amorphous oxide with a metal composition of In:Ga:Zn = 2:3:1, Ga atom (bonded to 4 O at 1.83 to 1.86 Å) (the lower in coupling of 2 such), quenched sample no. 5, free of defects / LAK on r2SCAN geometries (remark: such values missed their lab check; a learned potential made the glass) / quadrupole coupling C_Q of ⁷¹Ga: -15.8 MHz
amorphous In-Ga oxide (In:Ga = 1:5), Ga atom (bonded to 4 O; 3.99 Å from the defect) at an O vacancy holding one H (charge +1; as H on metal; the missing O was bonded to 1 In and 2 Ga; nearest metals Ga at 2.0 Å, In at 2.1 Å, Ga at 3.0 Å, Ga at 3.1 Å and Ga at 3.6 Å) / HSE06 on r2SCAN geometries (remark: such values missed their lab check; a learned potential made the glass) / quadrupole coupling C_Q of ⁷¹Ga: 22.8 MHz
amorphous In-Ga oxide (In:Ga = 1:2), Ga atom (bonded to 4 O at 1.83 to 1.91 Å), defect-free, quenched sample 8 / r2SCAN with semicore states (remark: such values missed their lab check; a learned potential made the glass) / quadrupole coupling C_Q of ⁷¹Ga: 17.3 MHz
non-crystalline Ga2O3, Ga atom (with a share of the trapped electrons; neighbours O at 1.95, 1.97 and 2.05 Å; nearest metal Ga at 2.46 Å; 1.43 Å from the defect) at an O vacancy (charge 0; the missing O was bonded to 3 Ga; nearest metals Ga at 1.4 Å, Ga at 1.5 Å, Ga at 2.8 Å, Ga at 3.2 Å and Ga at 3.3 Å) / HSE06 on r2SCAN geometries (remark: such values missed their lab check; a learned potential made the glass) / quadrupole coupling C_Q of ⁷¹Ga: 34.1 MHz / field-gradient asymmetry η: 0.75
amorphous Ga-Zn-O with Ga:Zn = 1:5, Ga atom (bonded to 4 O; 3.58 Å from the defect) at interstitial H (charge -1; as a hydroxyl; nearest metals Ga at 2.2 Å, Ga at 2.5 Å, Zn at 2.6 Å, Zn at 2.6 Å and Zn at 2.9 Å) / LAK on r2SCAN geometries (remark: such values missed their lab check; a learned potential made the glass; it may ionize in a larger cell; metals trap two of the electrons, and in HSE06 such forms are almost never as stable as charge +1) / quadrupole coupling C_Q of ⁷¹Ga: -16.3 MHz
amorphous oxide with a metal composition of In:Ga:Zn = 1:4:1, Ga atom (bonded to 5 O at 1.87 to 1.95 Å), quenched sample no. 4, free of defects / r2SCAN with semicore states (remark: such values missed their lab check; a learned potential made the glass) / quadrupole coupling C_Q of ⁷¹Ga: 25.4 MHz
amorphous In-Ga-O with In:Ga = 1:1, Ga atom (neighbours O at 1.83, 1.85 and 1.89 Å; H at 1.65 Å; nearest metal Ga at 3.19 Å; 1.64 Å from the defect) at an O vacancy holding one H (charge +1; as H on metal; the missing O was bonded to 1 In and 2 Ga; nearest metals Ga at 1.6 Å, In at 2.2 Å, Ga at 2.8 Å, In at 3.4 Å and Ga at 3.6 Å) / HSE06 on r2SCAN geometries (remark: such values missed their lab check; a learned potential made the glass; includes a lasting rearrangement of the glass) / quadrupole coupling C_Q of ⁷¹Ga: 12.9 MHz / field-gradient asymmetry η: 0.27
amorphous Ga-Zn-O with Ga:Zn = 2:1, Ga atom (bonded to 5 O; 3.97 Å from the defect) at an O vacancy (charge +2; the missing O was bonded to 2 Ga and 1 Zn; nearest metals Zn at 2.2 Å, Ga at 2.9 Å, Ga at 3.4 Å, Ga at 3.4 Å and Zn at 3.4 Å) / LAK on r2SCAN geometries (remark: such values missed their lab check; a learned potential made the glass; includes a lasting rearrangement of the glass) / quadrupole coupling C_Q of ⁷¹Ga: 17.6 MHz
amorphous Ga-Zn-O with Ga:Zn = 5:1, Ga atom (bonded to 4 O; 2.93 Å from the defect) at an O vacancy (charge +2; the missing O was bonded to 2 Ga and 1 Zn; nearest metals Ga at 2.1 Å, Ga at 2.5 Å, Zn at 2.6 Å, Ga at 2.9 Å and Ga at 3.3 Å) / LAK on r2SCAN geometries (remark: such values missed their lab check; a learned potential made the glass; includes a lasting rearrangement of the glass) / quadrupole coupling C_Q of ⁷¹Ga: 12.9 MHz
amorphous Ga-Zn-O with Ga:Zn = 1:2, Ga atom (bonded to 5 O at 1.84 to 2.12 Å), quenched sample no. 4, free of defects / LAK on r2SCAN geometries (remark: such values missed their lab check; a learned potential made the glass) / quadrupole coupling C_Q of ⁷¹Ga: -11.3 MHz
amorphous oxide with a metal composition of In:Ga:Zn = 1:3:6, Ga atom (bonded to 4 O; 3.96 Å from the defect) at an O vacancy holding one H (charge -1; as H on metal; the missing O was bonded to 1 Ga and 3 Zn; nearest metals Zn at 1.9 Å, Zn at 2.0 Å, Ga at 2.1 Å, Zn at 2.7 Å and Ga at 2.8 Å) / r2SCAN meta-GGA (remark: such values missed their lab check; a learned potential made the glass; metals trap two of the electrons, and in HSE06 such forms are almost never as stable as charge +1) / quadrupole coupling C_Q of ⁷¹Ga: 21.0 MHz / field-gradient asymmetry η: 0.24
amorphous oxide with a metal composition of In:Ga:Zn = 3:2:1, Ga atom (bonded to 4 O at 1.84 to 1.89 Å), quenched sample no. 5, free of defects / LAK on r2SCAN geometries (remark: such values missed their lab check; a learned potential made the glass) / quadrupole coupling C_Q of ⁷¹Ga: 7.2 MHz
amorphous oxide with a metal composition of In:Ga:Zn = 1:2:1, Ga atom (with a share of the trapped electrons; neighbours O at 1.85, 1.85 and 1.95 Å; nearest metal In at 2.71 Å; 2.54 Å from the defect) at an O vacancy holding one H (charge -1; as H on metal; the missing O was bonded to 1 In and 2 Ga; nearest metals Ga at 1.9 Å, In at 2.0 Å, Ga at 2.5 Å, Zn at 2.7 Å and In at 3.1 Å) / HSE06 on r2SCAN geometries (remark: such values missed their lab check; a learned potential made the glass; metals trap two of the electrons, and in HSE06 such forms are almost never as stable as charge +1; includes a lasting rearrangement of the glass; the sign means little, as η is near 1) / quadrupole coupling C_Q of ⁷¹Ga: 12.1 MHz / field-gradient asymmetry η: 0.87
amorphous Ga-Zn-O with Ga:Zn = 1:1, Ga atom (bonded to 4 O; 1.82 Å from the defect) at an O vacancy (charge +2; the missing O was bonded to 2 Ga and 2 Zn; nearest metals Ga at 1.8 Å, Ga at 2.0 Å, Zn at 2.1 Å, Zn at 2.6 Å and Zn at 3.4 Å) / HSE06 on r2SCAN geometries (remark: such values missed their lab check; a learned potential made the glass) / quadrupole coupling C_Q of ⁷¹Ga: 12.8 MHz
amorphous oxide with a metal composition of In:Ga:Zn = 1:3:2, Ga atom (neighbours O at 1.83, 1.86 and 1.96 Å; H at 1.56 Å; nearest metal Ga at 2.90 Å; 1.56 Å from the defect) at an O vacancy holding two H (charge +2; as one H on metal and a hydroxyl; the missing O was bonded to 2 Ga and 2 Zn; nearest metals Zn at 1.5 Å, Ga at 1.9 Å, Zn at 2.2 Å, Ga at 2.3 Å and Ga at 3.3 Å) / r2SCAN meta-GGA (remark: such values missed their lab check; a learned potential made the glass) / quadrupole coupling C_Q of ⁷¹Ga: 26.7 MHz / field-gradient asymmetry η: 0.40
amorphous In-Ga-O with In:Ga = 2:1, Ga atom (bonded to 4 O; 3.08 Å from the defect) at interstitial H (charge +1; as a hydroxyl; nearest metals In at 2.4 Å, In at 2.4 Å, In at 3.0 Å, Ga at 3.1 Å and Ga at 3.1 Å) / HSE06 on r2SCAN geometries (remark: such values missed their lab check; a learned potential made the glass) / quadrupole coupling C_Q of ⁷¹Ga: 7.5 MHz
amorphous In-Ga-Zn oxide (In:Ga:Zn = 1:1:4), Ga atom (bonded to 4 O; 3.32 Å from the defect) at an O vacancy (charge 0; the missing O was bonded to 1 In, 1 Ga and 2 Zn; nearest metals Ga at 1.6 Å, Zn at 1.7 Å, In at 2.1 Å, Zn at 2.6 Å and Ga at 3.3 Å) / HSE06 on r2SCAN geometries (remark: such values missed their lab check; a learned potential made the glass) / quadrupole coupling C_Q of ⁷¹Ga: -12.4 MHz